Simulation summary

Formula  Space group  System  Theory  Defect formation enthalpy ΔHf [eV]
CdZn₄Te₅  I4̄, #82  neutral V_Te, Te-rich  r2SCAN+rVV10  3.1